Calculated properties

Q: What does DFT-r2SCAN give for As2 Fe1 La1 Ni1 (space group No. 119)?
A: The maximum local spin magnetic moment μ_spin within a sphere is 2.63 μB.

Q: What does DFT-r2SCAN give for Ag1 Al1 Ti2 (space group No. 123)?
A: The maximum local spin magnetic moment μ_spin within a sphere is 0.75 μB.